Simulation summary

CdP₂Sn chalcopyrite by r²SCAN+D3(BJ) → effective mass of electrons 0.08 m0; vs measured: electron mass 0.036 m_e (chalcopyrite, 300 K)
MoSeTe, 2D sheet by rSCAN → effective mass of electrons 0.57 m0
ordered GaP₀.₈Sb₀.₁As₀.₁ in Pm by RPBE → effective mass of electrons 0.11 m0
ordered Mo₀.₂₅W₀.₇₅S₂ in R3m, 2D sheet, 1 layer thick by GGA-PBEsol → effective mass of electrons 0.35 m0
ordered In₀.₇₅Ga₀.₂₅P in P4̄3m by WC → effective mass of electrons 0.06 m0
β-quartz GeO₂ by r²SCAN+D3(BJ) → effective mass of electrons 0.39 m0
ordered Ga₀.₅Al₀.₅Sb₀.₇₅As₀.₂₅ in Fmm2 by GGA-PBE (remark: doubtful: the gap is so narrow that the bands may be inverted) → effective mass of electrons 0.11 m0
ordered Mg₀.₅Cd₀.₅Cl₂ in C2/m by DFT-LDA → effective mass of electrons 0.41 m0
GaF3 in Pm-3m by GGA-PBEsol → effective mass of electrons 0.37 m0
Ca₂ClSb in P3m1 by GGA-PBEsol → effective mass of electrons 0.34 m0
Bi₃SbSe₂Te₄ in Cm by PBE+D3(BJ) (remark: doubtful: the gap is so narrow that the bands may be inverted) → effective mass of electrons 0.10 m0
Sc2InGaSi4O14 in C2 by GGA-PBEsol → effective mass of electrons 0.56 m0
TiZr2SiO8 in C2/m by GGA-PBE → effective mass of electrons 1.06 m0
HfSe₄Sn in C2/m by PBE+D3(BJ) → effective mass of electrons 0.63 m0
ordered Cs₂Na₀.₅Li₁.₅SiO₄ in P1 by GGA-PBE → effective mass of electrons 0.45 m0
Al₂As₃BiGa₂ in Fmm2 by GGA-PBE → effective mass of electrons 0.03 m0
BNaO₂ in P2₁/c by GGA-PBEsol → effective mass of electrons 0.60 m0
SbScSe₅Sn₂ in P3m1 by rVV10 → effective mass of electrons 0.47 m0
BiSbTe₃ in C2/m, 2D sheet, 1 layer thick by PBE+D3(BJ) → effective mass of electrons 0.10 m0
HfS₃ in P2₁/m, 2D sheet, 2L by PBE+D3(BJ) → effective mass of electrons 0.42 m0
MgSiO3 in Ibam by GGA-PBEsol → effective mass of electrons 0.49 m0
Sn3S2Se4 in Cm by PBE+rVV10L → effective mass of electrons 0.34 m0
AlInN₆Sc₄ in C2/m by DFT-LDA → effective mass of electrons 0.40 m0
CsI₆PtRb in F4̄3m by LAK → effective mass of electrons 0.35 m0